First-principles data

r2SCAN meta-GGA predicts that an O atom (neighbours Zn at 1.94 Å (which has 4 O), In at 2.05 Å (5 O), In at 2.06 Å (5 O)) in InGaZnO4 quenched into the amorphous state at 270 K ps⁻¹ (quenched sample no. 2, free of defects) (remark: not checked against measurements; a learned potential made the glass) has an initial-state O 1s core-level shift (CLS) from the mean O binding energy in the defect-free film of -0.67 eV.
r2SCAN meta-GGA predicts that an O atom (bonded to 1 In, 1 Ga and 2 Zn; 2.93 Å from the defect) at an O vacancy holding one H (charge +1; as H on metal; the missing O was bonded to 1 In, 1 Ga and 1 Zn; nearest metals Zn at 1.7 Å, Ga at 2.0 Å, In at 2.6 Å, Ga at 3.1 Å and Ga at 3.2 Å) in amorphous In-Ga-Zn oxide (In:Ga:Zn = 1:3:2) (remark: not checked against measurements; a learned potential made the glass; without the cell's charged background, about 0.2 eV higher per unit of positive charge; with the core hole its sign may differ) has an initial-state O 1s core-level shift (CLS) from the mean O binding energy in the defect-free film of 0.45 eV and an initial-state O 1s core-level binding energy shift relative to the same atom in the defect-free structure of -0.01 eV.